{"formula": "TaCoMo", "sg": "P-4m2", "case": "(2+2) SL", "xc": "HISS", "calculated E_gap [eV]": 0.00}